DFT results

* C interstitial near the SiO2/4H-SiC(11-20) interface, 0.8 Å into the amorphous SiO2 from interface 1, bonded to 1 C + 1 O at charge +2, bonded to 1 C + 1 O + 1 Si at charge 0: HISS (remark: one site in one model; a metastable level in HSE06; the same calculation in HSE06 missed its lab check) Fermi level above the 4H-SiC VBM at which charge states +2 and +1 have equal formation energy 2.25 eV, Fermi level above the 4H-SiC VBM at which charge states +1 and 0 have equal formation energy 0.88 eV